Calculated properties

Q: What does r2SCAN+rVV10 give for TiO₂ (anatase, 12 f.u.) with 2 of the Ti sites occupied by Lu and 1 of the O sites vacant (lowest arrangement found, stress-free, space group P1) (remark: not checked against measurements)?
A: The mean bond distance around Ti is 1.922 Å, the effective coordination number of Ti is 5.4, the mean bond distance around Lu is 2.152 Å and the effective coordination number of Lu is 5.9.